Computed values

DFT-PBEsol predicts that Cs2RbBiF6 in Fm-3m has an electron effective mass m* of 1.21 m_e.